1. Al2Au2BaK (space group Cm, No. 8): PET-OMat-S (machine-learned potential) enthalpy of formation -0.34 eV per atom